We ran optB88-vdW//rev-vdW-DF2 on SiH_ads → H_ads + Si_ads on the (10-11) surface of ruthenium (remark: the same calculation in rev-vdW-DF2 missed its lab check; the saddle is mainly another motion than the bond's breaking) and found that its forward activation barrier from the adsorbed reactant is 0.54 eV.
We ran optB88-vdW//rev-vdW-DF2 on the reaction CH2NC(CH3)NC* → CHNC(CH3)NC* + H* on Ir(111) (remark: the same calculation in rev-vdW-DF2 missed its lab check) and found that its forward activation barrier from the adsorbed reactant is 0.58 eV.
When CH3NC* → CH2NC* + H* on Rh(111) is calculated with RPBE//rev-vdW-DF2, the forward activation barrier from the adsorbed reactant is 1.26 eV.
When the reaction CCCH(O)O* → CCCHO* + O* on Mo(321) is calculated with r²SCAN+rVV10//rev-vdW-DF2 (remark: the same calculation in rev-vdW-DF2 missed its lab check), the forward activation barrier from the adsorbed reactant is 0.11 eV.
When SiHCH3(ads) → SiCH3(ads) + H(ads) on NiSi(111) with mixed Ni/Si termination is calculated with RPBE//rev-vdW-DF2 (remark: the surface itself rearranges; the saddle is mainly another motion than the bond's breaking), the forward activation barrier from the adsorbed reactant is 0.33 eV.
We ran optB88-vdW//rev-vdW-DF2 on the reaction CH3CH(CH2)O* → CH3CH(CH)O* + H* on Si/Ti-terminated C54-TiSi2(131) (axes a < b < c) (remark: the same calculation in rev-vdW-DF2 missed its lab check) and found that its forward activation barrier from the adsorbed reactant is 0.96 eV.
We ran RPBE//rev-vdW-DF2 on Al(acac)Cl* → AlCl* + acac* on the Al/Co-terminated CoAl(110) surface (acac: acetylacetonate) (remark: the program warned about an electronic state; DFT didn't follow the whole path) and found that its forward activation barrier from the adsorbed reactant is 0.86 eV.
We ran RPBE//rev-vdW-DF2 on SiBrI3* → SiBrI2* + I* on the Si-terminated NbSi2(10-12) surface (remark: it probably has a faster way to split; the reactant is unbound in this method, so this means little) and found that its forward activation barrier from the adsorbed reactant is 0.03 eV.
When Mo(NH)F* dissociation to Mo(NH)* and F* on the Mo/N termination of β-Mo2N(001) is calculated with RPBE//rev-vdW-DF2, the forward activation barrier from the adsorbed reactant is 1.32 eV.
When the reaction Ru(chd)(CO)2* → Ru(chd)(CO)* + CO* on Ru/Si-terminated CsCl-type RuSi(110) (chd: 1,3-cyclohexadiene) is calculated with optB88-vdW//rev-vdW-DF2 (remark: the same calculation in rev-vdW-DF2 missed its lab check), the forward activation barrier from the adsorbed reactant is 0.12 eV.
We ran optB88-vdW//rev-vdW-DF2 on the reaction cyclo[C(CH3)(SiH)CHCHCHCH]* → (MeCp)* + SiH* on Sc/Si-terminated ScSi(010) (axes c < a < b) (remark: the same calculation in rev-vdW-DF2 missed its lab check; the program warned about an electronic state) and found that its forward activation barrier from the adsorbed reactant is 0.27 eV.
When the reaction CO2* → CO* + O* on Si-terminated tetragonal MoSi2(112) is calculated with RPBE//rev-vdW-DF2, the forward activation barrier from the adsorbed reactant is 0.61 eV and the TS energy vs. gas-phase reactant is 0.49 eV.
When the reaction Ti(N(CH3)2)2* → Ti(N(CH3)2)* + N(CH3)2* on Al-terminated Al3Ti(110) is calculated with optB88-vdW//rev-vdW-DF2 (remark: the same calculation in rev-vdW-DF2 missed its lab check), the forward activation barrier from the adsorbed reactant is 1.07 eV.
We ran rev-vdW-DF2 on CHCHCH* → C2H2* + CH* on Cu(111) (remark: this method missed its lab check) and found that its forward activation barrier from the adsorbed reactant is 1.62 eV.
We ran optB88-vdW//rev-vdW-DF2 on the reaction SiHBr2* → SiBr2* + H* on Si-terminated ZrSi2(021) (axes c < a < b) (remark: the same calculation in rev-vdW-DF2 missed its lab check) and found that its forward activation barrier from the adsorbed reactant is 0.43 eV.
When the reaction Al(EtCp)(CH3)2* → Al(EtCp)(CH3)* + CH3* on Al/Ir-terminated IrAl(110) is calculated with r²SCAN+rVV10//rev-vdW-DF2 (remark: the same calculation in rev-vdW-DF2 missed its lab check), the forward activation barrier from the adsorbed reactant is 0.25 eV and the TS energy vs. gas-phase reactant is -3.49 eV.
When the reaction Ti(C6H6)* → Ti* + C6H6* on Al-terminated γ-TiAl(110) is calculated with optB88-vdW//rev-vdW-DF2 (remark: the same calculation in rev-vdW-DF2 missed its lab check), the forward activation barrier from the adsorbed reactant is 2.25 eV.
When the surface reaction CH3F* → CH3* + F* on the Si-terminated IrSi(011) surface (axes b < a < c) is calculated with r²SCAN+rVV10//rev-vdW-DF2 (remark: the same calculation in rev-vdW-DF2 missed its lab check; a structure isn't fully relaxed), the forward activation barrier from the adsorbed reactant is 0.39 eV and the TS energy vs. gas-phase reactant is -0.06 eV.
We ran optB88-vdW//rev-vdW-DF2 on WOI_ads → WO_ads + I_ads on silicon-terminated tetragonal WSi2(112) (remark: the same calculation in rev-vdW-DF2 missed its lab check; the surface itself rearranges) and found that its forward activation barrier from the adsorbed reactant is 0.58 eV.
We ran rev-vdW-DF2 on the reaction Al(acac)(CH3)2* → Al(CH3)2* + acac* on Al-terminated RuAl(100) (acac: acetylacetonate) (remark: this method missed its lab check; DFT didn't follow the whole path) and found that its forward activation barrier from the adsorbed reactant is 2.09 eV and its TS energy vs. gas-phase reactant is -0.56 eV.